SnGe2SiO8 [C2], Sb substituting for Ge, 1 in 4 / GGA-PBEsol / a-axis length 6.888 Å / cell parameter along the b axis 7.109 Å / lattice parameter c 7.801 Å / average distance from the dopant site to its 4 nearest neighbors 1.985 Å / ΔV<sub>atom</sub>/V<sub>atom</sub> 4.159 %
TiW<sub>3</sub>Al<sub>2</sub>C<sub>2</sub> [#156], Mo<sub>W</sub> (site 2 of 3), 1 in 12 / GGA-PBEsol / a-axis length 2.989 Å / lattice parameter c 13.53 Å / average distance from the dopant site to its 3 nearest neighbors 2.123 Å / ΔV<sub>atom</sub>/V<sub>atom</sub> 0.008 %